At the GGA-PBE level, TaNb2N3 [P-3m1, No. 164] (under an applied pressure of 7.5 GPa) shows a volume of 10.6 Å³/atom.
According to DFT-LDA, Al3BSb4 [R3m, No. 160] has a volume of 26.0 Å³/atom.